compound, space group, method, result
Cu3Au-type Pt3In, -, DFT (PBEsol), phonon-limited resistivity at 300 K 20.0 μΩ cm
Ge2Si, I-4m2, DFT (r2SCAN), lowest optical phonon at the zone centre (negative if imaginary) 90.08 cm⁻¹; mean lattice thermal conductivity at 300 K 57.82 W/(m K); lattice thermal conductivity across the c axis at 300 K 62.97 W/(m K); mean lattice thermal conductivity at 300 K with a single isotope of each element 68.43 W/(m K)
Ag2RbPS4, I-42m, SOGGA, elastic Debye temperature 211.7 K
BiGa3Te6, R3m, r2SCAN+rVV10, lowest optical phonon at the zone centre (negative if imaginary) -70.92 cm⁻¹